bare W(110), Mo(C6H6)2 adsorbed on a full inhibitor layer of acetylacetone (enol) (bound by Hacac → C5H7O2* + ½ H2; 2.7 per nm²), 1.48 nm² cell, gas at 10 Pa by transition-state theory on r2SCAN+rVV10 (remark: not checked against measurements; a structure isn't fully relaxed; with estimated vibrations) => base-10 logarithm of the equilibrium fractional coverage of the intact adsorbate at 250 °C, without reactions -7.0
asymmetric 21.8° grain boundary (1 -5 3)/(1 -17 5) (Σ21) in bcc Mo by PBEsol (remark: not checked against measurements) => interfacial energy of the grain boundary 2.07 J m⁻²
cyclo[C(CHCH2)CCCHCH](a) → cyclo[C(CHCH)CCCHCH](a) + H(a) step on a NiSi2(111) slab with Si termination by r2SCAN+rVV10//rev-vdW-DF2 (remark: not checked against measurements) => ΔE_rxn (species adsorbed separately) 0.19 eV
amorphous Ga-Zn-O with Ga:Zn = 1:5, Zn atom (bonded to 4 O; 3.79 Å from the defect) at an O vacancy (charge 0; the missing O was bonded to 4 Zn; nearest metals Zn at 1.4 Å, Zn at 1.9 Å, Zn at 1.9 Å, Ga at 3.3 Å and Zn at 3.5 Å) by r²SCAN (remark: not checked against measurements; a learned potential made the glass; with the core hole its sign may differ) => initial-state contribution to the Zn 1s binding energy shift from the average over Zn atoms in the defect-free film -0.06 eV, initial-state Zn 1s core-level shift (CLS) from the same atom's binding energy in the pristine structure -0.19 eV
the aqueous cleavage of the Si-N bond of Si(CH2SiH3)(OH)2-NHSiH3 (a cluster model of SiCN) by OH⁻, 3 further explicit waters, etchant at 1 mol/L, an alternative to the lowest path found, associative path by ωB97M-V/SMD//B3LYP-D4 (remark: this method missed its lab check; ωB97M-V's Si-N barriers are far below those from measured etch rates) => ΔG‡(25 °C, largest rise from reactants or any earlier minimum) 76.0 kJ/mol
a-InGaZnO4 with a surface OH coverage of 6.9 per nm², MoO2Cl2 adsorbed on a full inhibitor layer of butanethiol (bound by BuSH + OH* → C4H9S* + H2O; 5.2 per nm²), supercell area 1.16 nm², p_gas = 10 Pa by transition-state theory on optB88-vdW//r2SCAN+rVV10 (remark: not checked against measurements; one patch of a glass that a learned potential made; the slab has a lower form; with estimated vibrations) => base-10 logarithm of the equilibrium fractional coverage of the intact adsorbate at 400 °C, without reactions -9.3
Ge vacancy near the SiO2/strained Si0.75Ge0.25(001) interface (in-plane lattice parameter of Si), 2.1 Å into the Si0.75Ge0.25 from interface 1, at a site bonded to 1 Ge + 3 Si, Fermi level at the VBM of Si0.75Ge0.25, against Ge by r²SCAN (remark: one site in one model; not checked against measurements) => ΔHf (q = +1) 2.29 eV, ΔHf (q = -2) 2.97 eV
non-crystalline Si3N4 with 4.3 surface NH2 and 4.3 surface NH per square nanometer, reaction N-H* + AlHMe2 → N-AlMe2* + H2 (AlHMe2 = hydridodimethylaluminium), supercell area 1.16 nm², p_gas = 10 Pa by transition-state theory on ωB97M-V//r2SCAN+rVV10 (remark: r2SCAN+rVV10 missed its lab check on sticking probabilities; a higher saddle may lie on the way; its edge-sharing tetrahedra may be unusually reactive; one patch of a glass that a learned potential made; the slab has a lower form) => Arrhenius parameter Ea for the rate constant from the adsorbed state at 250 °C 0.86 eV, log10 k_fwd (k_fwd in s⁻¹, adsorbed reactant) at 250 °C 4.8, log10 of the reverse rate constant in s⁻¹ at 250 °C 9.4, decadic logarithm of the reaction probability per incident molecule at 250 °C 0.0
bare NiAl(110), N atom (in H7NSi3; bonded to 3 Si, and to Al of the surface) of reacted trisilylamine (split into H7NSi3 (on Al and Ni) and 2 × H (on Ni)), coverage 1.08 per nm² by r2SCAN ΔSCF on r2SCAN+rVV10 geometries (remark: not checked against measurements; other products may be lower) => N 1s BE shift from N with 3 bonded Si neighbors in SiH3(NSi2H6) vapor (WF of the adsorbate-free surface added) -1.31 eV, initial-state N 1s binding energy shift (vs. N bound to 3 Si in gaseous SiH3(NSi2H6), work function of the adsorbate-free surface added) 1.31 eV, final-state (FS) term of the N 1s CLS (ref. N bound to 3 Si in SiH3(NSi2H6) gas, adsorbate-free surface WF added) -2.62 eV
an isolated pair of neutral C and Ta atoms, lowest electronic state found, spin-unrestricted by scalar-relativistic r2SCAN (remark: spin-contaminated, so the true ground state's may differ) => difference between the numbers of majority- and minority-spin electrons at 1.1 Å 1, difference between the numbers of majority- and minority-spin electrons at 1.2 Å 1, difference between the numbers of majority- and minority-spin electrons at 1.3 Å 1, difference between the numbers of majority- and minority-spin electrons at 1.4 Å 1, difference between the numbers of majority- and minority-spin electrons at 1.5 Å 1
the aqueous cleavage of the B-O bond of B(OH)2-OSi(OH)3 (a cluster model of borosilicate glass) by F⁻, 3 further explicit waters, etchant at 1 mol/L, an alternative to the lowest path found, associative path by PBE0-D3(BJ)/SMD//B3LYP-D4 (remark: this method missed its lab check) => ΔG‡(25 °C, largest rise from reactants or any earlier minimum) 74.7 kJ/mol
intermediate formed during Al–O scission of the Al2O3 model cluster Al(OH)2(H2O)-OAl(OH)2(H2O) by aqueous HCl, 3 further explicit waters, etchant at 1 mol/L, its parts already together, a path on which the metal first binds the new group; at this point: with the bond whole and a new group other than water on the metal by ωB97M-V/SMD//B3LYP-D4 => Wiberg bond index of the Al–O bond to the leaving group 0.38, IAO partial charge of the central Al 1.34 e, net atomic charge of the leaving O from IAO population analysis -0.89 e, Wiberg bond order of the new Al–Cl bond 0.61
otherwise clean silicon(001)-2×1, strained by −1.5% in-plane, reaction PH2* → PH* + H* (decomposition of an adsorbed fragment; the group's H moves to a surface Si atom that is two bonds from its site, and its P atom bonds to a surface Si atom that is two bonds from its site) at the two atoms of one dimer (Si-PH2 and Si-H), slab model with a 2.29 nm² lateral cell by HSE06-D3(BJ)//r2SCAN+rVV10 (remark: not checked against measurements; a bare dimer is flat rather than buckled in some state) => reaction energy ΔE -0.26 eV, ΔEr to the product at the lowest-energy site found -0.60 eV
gaseous TaF5, p = 10 Pa, p(N2) = 100 Pa by unimolecular rate theory on r2SCAN-D4//PBE0-D3(BJ) (remark: the same calculation in ωB97M-V missed its lab check on main-group rates; faster routes may be missing) => upper bound on the total one-step unimolecular decomposition rate constant, as log10(k/s⁻¹), at 100 °C -65.1, upper bound on the total one-step unimolecular decomposition rate constant, as log10(k/s⁻¹), at 200 °C -46.8, upper bound on the total one-step unimolecular decomposition rate constant, as log10(k/s⁻¹), at 300 °C -35.5, upper bound on the total one-step unimolecular decomposition rate constant, as log10(k/s⁻¹), at 400 °C -27.6
a-Al2O3 with a surface OH coverage of 7.2 per nm², dicarbonyl(methylcyclopentadienyl)(nitrosyl)molybdenum adsorbed on a full inhibitor layer of acetylacetone (enol) (bound by Hacac + OH* → C5H7O2* + H2O; 3.6 per nm²), less one molecule per cell,, supercell area 1.11 nm², p_gas = 10 Pa by transition-state theory on rev-vdW-DF2//r2SCAN+rVV10 (remark: not checked against measurements; one patch of a glass that a learned potential made; the slab has a lower form; with estimated vibrations) => base-10 logarithm of the equilibrium fractional coverage of the intact adsorbate at 250 °C, without reactions -9.2
adsorbed Au atom (Au_ad) on free-standing monolayer 1T-SnSe2 by HSE06 (remark: such sites, shapes and spins missed their lab check) => height of the Au atom above the outermost atomic plane (q = 0) 0.20 angstrom, Bader partial charge on the Au atom, cell charge 0 -0.11 e, M_tot (spin only, q = -1) 0.0 μ_B, shortest Au–Se interatomic distance at charge -1 2.52 angstrom, height of the Au atom above the outermost atomic plane (q = -1) 0.22 angstrom, Bader partial charge on the Au atom, cell charge -1 -0.12 e